DFT results

r2SCAN predicts that ZnInAl4As5Te in Pc has a rigidity modulus of 38 GPa and a Young's modulus of 96 GPa.
r2SCAN gives CaAlSi in I41md a volume of 21.9 Å³/atom.
r2SCAN gives Tl4Hf3O12(20-1) in P-1 a surface formation energy of 0.85 J m-2.
HSE06 gives GdHg11PSe4S7 in Pc a calculated minimum direct energy gap of 1.08 eV.
r2SCAN+rVV10 gives CuBC4N4 in P-43m a volume of 15.5 Å³/atom.
r2SCAN+U gives BaCr10O15 in Cmce a magnetic moment of 0.00 μB per atom.
r2SCAN+rVV10 gives Mo2O5(TeO3) in P-1 a magnetic moment of 0.00 μB per atom.
r2SCAN predicts that α-NaFeO2 has a rigidity modulus of 77 GPa and a Young's modulus of 192 GPa.
r2SCAN+rVV10 predicts that ZnBe3Se4 in I-42m has a rigidity modulus of 48 GPa and a Young's modulus of 120 GPa.
r2SCAN predicts that TlBa4InTa2O12 in I41/a has a magnetic moment of 0.00 μB per atom.
HSE06 predicts that SrCa2SnTe4 in I4/mmm has a calculated band-gap energy of 1.27 eV.
r2SCAN gives the neutral V_O defect in KBa7In4Nb4O24 in P-43m a net magnetic moment of the vacancy supercell relative to the pristine supercell of 0.00 μB.
r2SCAN gives Cu3AsTe4 in I-42m a D_calc of 6.08 g cm⁻³, an E_hull (compound itself excluded from the hull) of 6 meV/atom, a cohesion energy of 3.02 eV atom⁻¹ and a Fermi-level density of states of 0.29 per eV per atom.
HSE06 gives CsNa3Li12Ge4O16 in I4/m a calculated band-gap energy of 5.79 eV.
r2SCAN predicts that Be2SnSiP4(110) in I-4 has a surface formation energy of 1.08 J m-2.
PBEsol predicts that Ta4CN3 in P63/mmc has a D_calc of 15.09 g cm⁻³, an E_hull (compound itself excluded from the hull) of 32 meV/atom and a Fermi-level density of states of 0.22 per eV per atom.